Simulation summary

Formula; System; Method; Remark; Result
non-crystalline HfO2 with 6.7 surface OH groups per square nanometer; reaction O-H* + SiMe2(nOct)(NMe2) → O-SiMe2(nOct)* + HNMe2 (SiMe2(nOct)(NMe2) = (dimethylamino)dimethyl(octyl)silane), 2.39 nm² cell; optB88-vdW//r²SCAN+rVV10; "not checked against measurements; one patch of a glass that a learned potential made"; "reaction energy from the separated reactants to the adsorbed products -2.08 eV; reaction energy to the fully separated products, referenced to the separated reactants -1.33 eV; byproduct desorption energy, E_des 0.75 eV"
amorphous Si3N4 with 4.3 F and 4.3 NH per nm²; "reaction RuCp2 → Ru(C5H5)* + C5H5* (opening one of the surface's Si-N bonds; RuCp2 = bis(cyclopentadienyl)ruthenium), 1.16 nm² cell"; r²SCAN+rVV10; "not checked against measurements; its edge-sharing tetrahedra may be unusually reactive; one patch of a glass that a learned potential made; the slab has a lower form"; reaction energy from the separated reactants to the adsorbed products 2.05 eV
amorphous WO3 with an OH density of 4.1 nm⁻², as a model of native W oxide; "reaction O-H* + MoCl5 → O-MoCl4* + HCl at a full inhibitor layer of 3-hexyne (bound by hexyne + H* → C6H11*; 2.7 per nm²), less one molecule per cell,, 1.46 nm² cell"; r²SCAN+rVV10; "not checked against measurements; one patch of a glass that a learned potential made"; reaction energy to the fully separated products, referenced to the separated reactants 0.42 eV
hydroxylated monoclinic ZrO2(-111) facet bearing 4.5 bridging OH groups per square nanometer; reaction O-H* + MoO2(acac)2 → O-MoO2(acac)* + Hacac (MoO2(acac)2 = bis(acetylacetonato)dioxomolybdenum), 1.33 nm² cell; ωB97M-V//r²SCAN+rVV10; not checked against measurements; "reaction energy from the separated reactants to the adsorbed products -2.76 eV; reaction energy to the fully separated products, referenced to the separated reactants -1.80 eV; byproduct desorption energy, E_des 0.96 eV"
native oxide of molybdenum, modeled as amorphous MoO3 with 4.1 OH per nm²; "reaction Ru(EtCp)2 → C14H17Ru* + H* (by C-H scission; Ru(EtCp)2 = bis(ethylcyclopentadienyl)ruthenium) at a full inhibitor layer of acetic acid (bound by AcOH + OH* → C2H3O2* + H2O; 4.1 per nm²), less one molecule per cell,, 1.46 nm² cell"; optB88-vdW//r²SCAN+rVV10; "not checked against measurements; a structure isn't fully relaxed; one patch of a glass that a learned potential made; the reference layer relaxed to a lower form"; reaction energy from the separated reactants to the adsorbed products -0.39 eV
2×1-reconstructed Si(100) with both atoms of each dimer terminated by one H apiece; "reaction MoO2(acac)2 → MoO2(acac)* + acac* (opening one of the surface's Si-Si bonds; MoO2(acac)2 = bis(acetylacetonato)dioxomolybdenum), 2.36 nm² cell"; ωB97M-V//r²SCAN+rVV10; not checked against measurements; reaction energy from the separated reactants to the adsorbed products -1.10 eV
clean molybdenum (110) surface; "reaction Si(OH)(OtBu)3 → Si(OtBu)3* + OH* (Si(OH)(OtBu)3 = tris(tert-butoxy)(hydroxy)silane) at a full inhibitor layer of aniline (bound by aniline → C6H6N* + ½ H2; 2.6 per nm²), 1.54 nm² cell"; rev-vdW-DF2//r²SCAN+rVV10; "not checked against measurements; a product has no bond to the surface, and might desorb; other bonds change too; the inhibitors move aside, over an unknown barrier"; reaction energy from the separated reactants to the adsorbed products 0.70 eV
amorphous SiO2 with 4.1 OH per nm²; "reaction [C8H17O3P]H* + MoCl5 → [C8H17O3P]MoCl4* + HCl at a full inhibitor layer of octylphosphonic acid (bound by OctPO3H2 + OH* → PC8H18O3* + H2O; 4.1 per nm²), less one molecule per cell,, 1.45 nm² cell"; r²SCAN+rVV10; "not checked against measurements; a chelated product may be lower; one patch of a glass that a learned potential made; the reference layer relaxed to a lower form; the slab has a lower form"; reaction energy to the fully separated products, referenced to the separated reactants 0.94 eV
bare W(110); "reaction Mo(cht)(CO)3 → C10H7MoO3* + H* (by C-H scission; Mo(cht)(CO)3 = tricarbonyl(cycloheptatriene)molybdenum) at a full inhibitor layer of aniline (bound by aniline → C6H6N* + ½ H2; 2.7 per nm²), 1.48 nm² cell"; optB88-vdW//r²SCAN+rVV10; not checked against measurements; reaction energy from the separated reactants to the adsorbed products 0.07 eV
Si0.5Ge0.5(100) terminated with OH on the Si atom and H on the Ge atom of every dimer, on alternate sides of the row; "reaction O-[C3H9Si]* + MoCl5 → O-MoCl4* + [C3H9Si]Cl at a full inhibitor layer of (dimethylamino)trimethylsilane (bound by SiMe3(NMe2) + H* → SiC3H9* + C2H7N; 3.3 per nm²), less one molecule per cell,, 1.22 nm² cell"; r²SCAN+rVV10; "not checked against measurements; one random arrangement of the alloy"; "reaction energy from the separated reactants to the adsorbed products 0.25 eV; reaction energy to the fully separated products, referenced to the separated reactants -0.43 eV"
amorphous Al2O3 with 7.2 OH per nm²; "reaction O-[C8H11O2Si]* + MoCl5 → O-MoCl4* + [C8H11O2Si]Cl at a full inhibitor layer of trimethoxy(phenyl)silane (bound by SiPh(OMe)3 + H* → SiC8H11O2* + CH4O; 1.8 per nm²), 1.11 nm² cell"; optB88-vdW//r²SCAN+rVV10; "not checked against measurements; a product has no bond to the surface, and might desorb; one patch of a glass that a learned potential made; the slab has a lower form"; reaction energy from the separated reactants to the adsorbed products -1.21 eV
bare Ru(0001); "reaction HfCl4 → HfCl3* + Cl* at a full inhibitor layer of 1-hexene (bound by BuCHCH2 → C6H11* + ½ H2; 4.4 per nm²), less one molecule per cell,, 1.57 nm² cell"; r²SCAN+rVV10; "not checked against measurements; the inhibitors move aside, over an unknown barrier"; reaction energy from the separated reactants to the adsorbed products -1.36 eV
bare cubic TaN(100), distorted; "reaction MoO2Cl2 → MoO2Cl* + Cl* at a full inhibitor layer of acetic acid (bound by AcOH → C2H3O2* + ½ H2; 5.2 per nm²), 1.54 nm² cell"; rev-vdW-DF2//r²SCAN+rVV10; "not checked against measurements; the ideal slab's distortion is peculiar to this cell"; reaction energy from the separated reactants to the adsorbed products 1.34 eV
bare TiN(100); "reaction [C4H7O2]* + Mo(CO)6 → [C4H7O2]Mo(CO)5* + CO at a full inhibitor layer of butanoic acid (bound by nPrCOOH → C4H7O2* + ½ H2; 5.6 per nm²), less one molecule per cell,, 1.78 nm² cell"; r²SCAN+rVV10; "not checked against measurements; other bonds change too"; reaction energy from the separated reactants to the adsorbed products 0.89 eV
clean copper (111) surface; "reaction [C4H9S]* + AlH3(NMe3) → [C4H9S]AlH3* + NMe3 (AlH3(NMe3) = trihydrido(trimethylamine)aluminium) at a full inhibitor layer of butanethiol (bound by BuSH → C4H9S* + ½ H2; 6.1 per nm²), 1.48 nm² cell"; r²SCAN+rVV10; not checked against measurements; "reaction energy from the separated reactants to the adsorbed products 1.54 eV; reaction energy to the fully separated products, referenced to the separated reactants 1.80 eV"
hydroxylated rutile SnO2(110) carrying 4.7 terminal OH per nm² and 4.7 bridging OH per nm²; reaction O-H* + Ru(EtCp)2 → O-Ru(EtCp)* + EtCpH (Ru(EtCp)2 = bis(ethylcyclopentadienyl)ruthenium), 1.29 nm² cell; rev-vdW-DF2//r²SCAN+rVV10; "not checked against measurements; sensitive to the slab's thickness"; reaction energy to the fully separated products, referenced to the separated reactants 1.19 eV
bare Co(0001); reaction Co(CO)3(NO) → Co(CO)2(NO)* + CO*, 0.84 nm² cell; r²SCAN+rVV10; not checked against measurements; reaction energy from the separated reactants to the adsorbed products -2.87 eV
clean platinum (111) surface; "reaction C4H7O* → C3H7* + CO* at a full inhibitor layer of butanal (bound by butanal → C4H7O* + ½ H2; 5.4 per nm²), 1.67 nm² cell"; optB88-vdW//r²SCAN+rVV10; "r2SCAN+rVV10 missed its lab check on layers' densities and losses; other bonds change too; the products may lie far above their lowest places; the reference surface relaxed to a lower form"; E_rxn, adsorbed final state 0.16 eV
AlN(0001), with NH2 on three in four of the top Al atoms and NH3 on the rest, carrying the product of N-H* + Ru(EtCp)(dmpd) → N-Ru(EtCp)* + Hdmpd; reaction Ru(EtCp)* + H2 → RuH* + EtCpH, 1.00 nm² cell; rev-vdW-DF2//r²SCAN+rVV10; "not checked against measurements; a structure isn't fully relaxed; the polar slab has an unscreened field; the precursor's own reaction is doubtful"; "reaction energy to the fully separated products, referenced to the separated reactants 3.14 eV; byproduct desorption energy, E_des 2.20 eV"
wz-CoO(0001) with 5.7 bridging OH nm⁻², as a model of the native oxide on cobalt; "reaction C4H12NSi* + H2 → C4H13NSi + H* at a full inhibitor layer of bis(dimethylamino)dimethylsilane (bound by SiMe2(NMe2)2 + H* → SiC4H12N* + C2H7N; 2.8 per nm²), 1.40 nm² cell"; optB88-vdW//r²SCAN+rVV10; "r2SCAN+rVV10 missed its lab check on layers' densities and losses; this method nearly closes the oxide's gap"; "reaction energy from the separated reactants to the adsorbed products 1.00 eV; reaction energy to the fully separated products, referenced to the separated reactants 1.96 eV; byproduct desorption energy, E_des 0.96 eV"
clean iridium (111) surface; "reaction Ru(EtCp)2 → Ru(EtCp)* + EtCp* (Ru(EtCp)2 = bis(ethylcyclopentadienyl)ruthenium) at a full inhibitor layer of aniline (bound by aniline → aniline*; 1.3 per nm²), 1.59 nm² cell"; r²SCAN+rVV10; not checked against measurements; reaction energy from the separated reactants to the adsorbed products -2.11 eV
pristine TiC(100); "reaction [C4H9S]* + Ru(EtCp)2 → EtCp* + [C4H9S]Ru(EtCp) (Ru(EtCp)2 = bis(ethylcyclopentadienyl)ruthenium) at a full inhibitor layer of butanethiol (bound by BuSH → C4H9S* + H*; 2.5 per nm²), less one molecule per cell,, 1.21 nm² cell"; rev-vdW-DF2//r²SCAN+rVV10; not checked against measurements; reaction energy to the fully separated products, referenced to the separated reactants 2.10 eV
Ru(0001) surface covered by disordered RuO2 with 3.8 OH/nm² (Ru native-oxide model); "reaction hexyne → C6H10* (in which its C bonds to the surface's O; hexyne = 3-hexyne), 1.57 nm² cell"; optB88-vdW//r²SCAN+rVV10; "not checked against measurements; its electronic state is in doubt; one patch of a glass that a learned potential made"; adsorbed-product state energy with respect to the isolated reactants (with annealing of the surface) -3.18 eV
amorphous Si2N2O substrate exposing 1.7 NH2, 3.4 OH and 3.4 NH sites per square nanometer; reaction Mo(PhEt)2 → Mo(PhEt)* + PhEt (Mo(PhEt)2 = bis(ethylbenzene)molybdenum), 1.18 nm² cell; HSE06-D3(BJ)//r²SCAN+rVV10; "not checked against measurements; a structure isn't fully relaxed; its edge-sharing tetrahedra may be unusually reactive; one patch of a glass that a learned potential made; the slab has a lower form"; reaction energy to the fully separated products, referenced to the separated reactants 1.39 eV